First-principles data

At the DFT-PBEsol level, the (111) surface of L12 AuCu3 [Pm-3m] (6.5 Å film) shows a work function of 4.97 eV.
According to DFT (LDA), a nanosheet of monoclinic SbSe4Ta [Cm, no. 8] (2-layer stack) has a work function of 5.64 eV.